First-principles data

SbTeSe (100) (space group C2/m), film 12.5 angstroms in thickness by HSE12s -> theoretical band gap 0.00 eV